Computed values

K2NbCl6 [P-3m1], (0001) surface, 11.3 Å film / DFT (LDA) / density of states within about 0.2 eV of the Fermi level 1.086 states/eV per atom
monoclinic strontium scandium copper telluride SrScCuTe₃ [P2₁/m], neutral antisite Te on the Cu sublattice (Te_Cu), supercell size: 24 atoms / DFT (r2SCAN) / mean outward shift of the defect site's first shell of neighbours 0.377 Å / largest shift of a host atom 2.309 Å